First-principles data

When Ni on Ga's site in alpha-Ga2O3 (space group R-3c) (charge -1, 2 unpaired electrons) is calculated with PBEsol, the on-site force constant of Ni (softest direction) is 12.2 eV/Å², the on-site force constant of Ni (intermediate direction) is 14.6 eV/Å² and the on-site force constant of Ni (stiffest direction) is 14.6 eV/Å².